Co6Fe3Al2In intermetallic (space group Immm), -0.75% axial strain in the [100] direction; PBEsol; V/N 11.6 Å³/atom
Ir4Zn3In3 intermetallic (space group P2/m); PBEsol; electronic density of states near the Fermi level (within about 0.2 eV) 0.420 states/eV per atom; VRH shear modulus G 45.45 GPa; polycrystalline Young's modulus (Hill) 124.3 GPa; νH 0.367; longitudinal sound velocity vl (polycrystalline) 4.162 km s⁻¹; transverse sound velocity vt of the polycrystalline aggregate 1.907 km s⁻¹